First-principles data

TbCu(SO4)(OH)3 (Pnma)
functional: DFT (r2SCAN)
mean onsite force constant of the terbium atoms: 236 N/m
mean onsite force constant of the copper atoms: 233 N/m
mean onsite force constant of the hydrogen atoms: 277 N/m
mean onsite force constant of the sulfur atoms: 1229 N/m
mean onsite force constant of the oxygen atoms: 377 N/m

La₂Hf₂O₅S₂ (I4/mmm)
functional: DFT (r2SCAN)
mean onsite force constant of the lanthanum atoms: 170 N/m
mean onsite force constant of the hafnium atoms: 397 N/m
mean onsite force constant of the oxygen atoms: 191 N/m
mean onsite force constant of the sulfur atoms: 110 N/m

CaCuN (P4₂/mmc)
functional: DFT (r2SCAN)
mean onsite force constant of the calcium atoms: 114 N/m
mean onsite force constant of the copper atoms: 178 N/m
mean onsite force constant of the nitrogen atoms: 198 N/m

stannite-type CZGSe
functional: DFT (r2SCAN)
mean onsite force constant of the copper atoms: 70 N/m
mean onsite force constant of the zinc atoms: 87 N/m
mean onsite force constant of the germanium atoms: 182 N/m
mean onsite force constant of the selenium atoms: 138 N/m

Ba4IrO6 (R-3c)
functional: DFT (r2SCAN)
mean onsite force constant of the barium atoms: 106 N/m
mean onsite force constant of the iridium atoms: 490 N/m
mean onsite force constant of the oxygen atoms: 120 N/m

columbite-type calcium metaniobate
functional: DFT (r2SCAN)
mean onsite force constant of the calcium atoms: 123 N/m
mean onsite force constant of the niobium atoms: 548 N/m
mean onsite force constant of the oxygen atoms: 227 N/m

BaCa₂MgSi₂O₈ (P3̄)
functional: DFT (r2SCAN)
mean onsite force constant of the barium atoms: 113 N/m
mean onsite force constant of the calcium atoms: 126 N/m
mean onsite force constant of the magnesium atoms: 177 N/m
mean onsite force constant of the silicon atoms: 746 N/m
mean onsite force constant of the oxygen atoms: 269 N/m

Sr2SnO4 (P42/ncm)
functional: DFT (r2SCAN)
mean onsite force constant of the strontium atoms: 114 N/m
mean onsite force constant of the tin atoms: 460 N/m
mean onsite force constant of the oxygen atoms: 166 N/m